Calculated properties

- trigonal GeSi$_7$C$_8$ (space group P3m1, #156): DFT (PBE) directionally averaged hole effective mass (harmonic mean) 0.638 mₑ
- trigonal Al$_2$AsSb (space group P3m1, #156), +1% [1$\bar{1}$00] uniaxial strain: PBE+D3 electron band mass 0.20 mₑ
- tetragonal TiRuNiAl intermetallic (space group P4mm, #99): PET-OMat-S (machine-learned potential) lowest optical-branch frequency at the BZ center (negative for an imaginary mode) 165.1 cm-1
- Sb$_2$Se$_2$Te, nanosheet: DFT-LDA (remark: doubtful) IP 5.3 eV